- intermetallic Ir2PdGa [P4/mmm, tetragonal], on the lattice of Ir2NiGa: HSE06 hybrid DFT (remark: without LO-TO splitting) maximum zone-center phonon frequency (no LO-TO splitting) 292 1/cm
- Bi2Te3-type In2Te3, -2.4% uniaxial strain along [0001]: r2SCAN+D3(BJ) minimum optical phonon frequency ω_min at the Γ point (imaginary modes negative) -26.72 1/cm